Compound, Space group, Theory, Result
Ca3Ta3VN8, "R-3m, rhombohedral", r2SCAN, mean Bader basin volume (Ca) 11.5 Å³; mean Bader basin volume (Ta) 10.0 Å³; mean Bader basin volume (V) 7.9 Å³; mean Bader basin volume (N) 14.1 Å³
YGa3Br6, "P21/c, monoclinic", r2SCAN+rVV10, mean Bader basin volume (Y) 14.8 Å³; mean Bader basin volume (Ga) 24.0 Å³; mean Bader basin volume (Br) 36.9 Å³
Ca2AgGa5, "Cmcm, orthorhombic", r2SCAN, mean Bader basin volume (Ca) 14.4 Å³; mean Bader basin volume (Ag) 29.2 Å³; mean Bader basin volume (Ga) 21.2 Å³
Zr4RhPt, Cmmm, r2SCAN, mean Bader basin volume (Zr) 16.7 Å³; mean Bader basin volume (Rh) 23.1 Å³; mean Bader basin volume (Pt) 25.3 Å³
SrWON2, P1, r2SCAN, mean Bader basin volume (Sr) 15.6 Å³; mean Bader basin volume (W) 9.6 Å³; mean Bader basin volume (O) 12.5 Å³; mean Bader basin volume (N) 13.3 Å³
Y2ScMgC, P4/mmm, r2SCAN, mean Bader basin volume (Y) 19.8 Å³; mean Bader basin volume (Sc) 15.3 Å³; mean Bader basin volume (Mg) 39.0 Å³; mean Bader basin volume (C) 21.4 Å³
ZrNb3Mn8, Cm, r2SCAN, mean Bader basin volume (Zr) 14.7 Å³; mean Bader basin volume (Nb) 17.0 Å³; mean Bader basin volume (Mn) 14.5 Å³
CaY2F8, "Cm, monoclinic", r2SCAN, mean Bader basin volume (Ca) 12.3 Å³; mean Bader basin volume (Y) 11.6 Å³; mean Bader basin volume (F) 13.2 Å³
ScRh4Si2, Pnma, r2SCAN, mean Bader basin volume (Sc) 9.9 Å³; mean Bader basin volume (Rh) 17.1 Å³; mean Bader basin volume (Si) 10.1 Å³
Sr4AsSe2, Cmcm, r2SCAN+rVV10, mean Bader basin volume (Sr) 22.3 Å³; mean Bader basin volume (As) 51.7 Å³; mean Bader basin volume (Se) 41.6 Å³
RbFe(SO4)2, "C2/m, monoclinic", r2SCAN+U, mean Bader basin volume (Rb) 26.4 Å³; mean Bader basin volume (Fe) 7.5 Å³; mean Bader basin volume (S) 3.5 Å³; mean Bader basin volume (O) 15.7 Å³
MnInTiSe3, "P21/m, monoclinic", r2SCAN, mean Bader basin volume (Mn) 12.9 Å³; mean Bader basin volume (In) 27.1 Å³; mean Bader basin volume (Ti) 11.0 Å³; mean Bader basin volume (Se) 29.8 Å³